First-principles data

Zn2NBr (space group Pna21, #33) | r2SCAN meta-GGA | mean electron effective mass: 0.24 electron masses
Bi3Mn2Sb3O14 (space group R-3m, #166) | r²SCAN+U | mean electron effective mass: 0.62 electron masses
Fr2RbAlCl6 (space group Fm-3m) | r²SCAN+rVV10 | mean electron effective mass: 0.38 electron masses
KNdTe4 (space group P4/nbm, #125) | r²SCAN+rVV10 | mean electron effective mass: 0.53 electron masses